Computed values

Calculations on an In atom (neighbours O at 2.12, 2.15, 2.16, 2.21 and 2.31 Å; H at 1.88 Å; nearest metal In at 3.02 Å; 1.88 Å from the defect) at an O vacancy holding two H (charge 0; as two H on metals; the missing O was bonded to 3 In and 1 Zn; nearest metals In at 1.9 Å, In at 2.5 Å, In at 2.5 Å, Zn at 2.6 Å and In at 3.6 Å) in amorphous In-Ga-Zn oxide (In:Ga:Zn = 5:1:3) with r2SCAN (remark: not checked against measurements; a learned potential made the glass; with the core hole its sign may differ) yield an initial-state In 1s core-level shift (CLS) from the mean In binding energy in the defect-free film of -0.45 eV and an In 1s binding energy shift without final-state effects, relative to the same atom in the absence of the defect of -0.05 eV.
Calculations on an In atom (bonded to 6 O; 2.31 Å from the defect) at an O vacancy (charge +2; the missing O was bonded to 1 In, 1 Ga and 2 Zn; nearest metals Zn at 2.1 Å, Zn at 2.2 Å, Ga at 2.2 Å, In at 2.3 Å and Ga at 2.9 Å) in InGaZnO4 (amorphous, quench rate = 3 K/ps) with r2SCAN (remark: not checked against measurements; a learned potential made the glass; without the cell's charged background, about 0.2 eV higher per unit of positive charge; with the core hole its sign may differ) yield an initial-state In 1s core-level shift (CLS) from the mean In binding energy in the defect-free film of 0.00 eV and an In 1s binding energy shift without final-state effects, relative to the same atom in the absence of the defect of -0.20 eV.
With r2SCAN, we obtain for an In atom (bonded to 5 O; 3.81 Å from the defect) at interstitial H (charge -1; as H on metal; nearest metals In at 1.9 Å, In at 2.0 Å, Ga at 3.2 Å, Ga at 3.3 Å and In at 3.3 Å) in amorphous oxide with a metal composition of In:Ga:Zn = 2:1:1 (remark: not checked against measurements; a learned potential made the glass; usually not the lowest form at this charge; without the cell's charged background, about 0.2 eV higher per unit of positive charge; with the core hole its sign may differ) an initial-state In 1s core-level shift (CLS) from the mean In binding energy in the defect-free film of 0.04 eV and an In 1s binding energy shift without final-state effects, relative to the same atom in the absence of the defect of -0.09 eV.
With r2SCAN, we obtain for an In atom (bonded to 5 O; 3.61 Å from the defect) at an O vacancy (charge +2; the missing O was bonded to 4 In; nearest metals In at 2.3 Å, In at 2.5 Å, In at 2.5 Å, In at 2.6 Å and In at 3.1 Å) in amorphous In2O3 (remark: not checked against measurements; a learned potential made the glass; without the cell's charged background, about 0.2 eV higher per unit of positive charge; with the core hole its sign may differ) an initial-state In 1s core-level shift (CLS) from the mean In binding energy in the defect-free film of 0.36 eV and an In 1s binding energy shift without final-state effects, relative to the same atom in the absence of the defect of 0.08 eV.